DFT results

compound; symmetry; case; theory; D(E) averaged from about 0.4 eV below to about 0.4 eV above E_F [states/eV per atom]; strain energy per atom [meV atom⁻¹]; tension-positive uniaxial stress [GPa]
orthorhombic VNiAs; Pnma; +1% strain applied along the [100] axis; PBEsol; 0.868; 0.483; 1.444